Computed values

PET-MAD, by classical dynamics at 300 K gives Ta2MgN4 (Cmcm, no. 63) (temperature: 1600) an α_L(300 K) from MD with a universal MLIP of 9.9 ×10⁻⁶ K⁻¹. PET-OMat, by classical dynamics at 300 K predicts that FeSi17N24 (Pm, no. 6) (temperature: 1600) has an α_L(300 K) from MD with a universal MLIP of 4.3 ×10⁻⁶ K⁻¹. PET-OMat, by classical dynamics at 300 K predicts that GaCuTm (Imm2, no. 44) (temperature: 1200) has an α_L(300 K) from MD with a universal MLIP of 16.4 ×10⁻⁶ K⁻¹. PET-MAD, by classical dynamics at 300 K predicts that Zr5HfC6 (C2/m, no. 12) (temperature: 1600) has an α_L(300 K) from MD with a universal MLIP of 7.1 ×10⁻⁶ K⁻¹. PET-MAD, by classical dynamics at 300 K gives TaW7 (Im-3m) (temperature: 1600) an α_L(300 K) from MD with a universal MLIP of 6.3 ×10⁻⁶ K⁻¹. PET-MAD, by classical dynamics at 300 K predicts that Al5Cu2Zr (I4/mmm, no. 139) (temperature: 1600) has an α_L(300 K) from MD with a universal MLIP of 16.4 ×10⁻⁶ K⁻¹. PET-MAD, by classical dynamics at 300 K gives Ni2B (I4/mcm, no. 140) (temperature: 1600) an α_L(300 K) from MD with a universal MLIP of 13.7 ×10⁻⁶ K⁻¹. PET-MAD, by classical dynamics at 300 K predicts that Ag3NiSc4 (P4/mmm, no. 123) (temperature: 1200) has an α_L(300 K) from MD with a universal MLIP of 15.7 ×10⁻⁶ K⁻¹. PET-MAD, by classical dynamics at 300 K gives Ga12CoY4 (Im-3m, no. 229) (temperature: 1200) an α_L(300 K) from MD with a universal MLIP of 18.4 ×10⁻⁶ K⁻¹. PET-MAD, by classical dynamics at 300 K predicts that TaGe (P213, no. 198) (temperature: 1600) has an α_L(300 K) from MD with a universal MLIP of 11.8 ×10⁻⁶ K⁻¹. PET-MAD, by classical dynamics at 300 K gives Ca4Ni3C3N2 (C2/m, no. 12) (temperature: 1600) an α_L(300 K) from MD with a universal MLIP of 13.8 ×10⁻⁶ K⁻¹.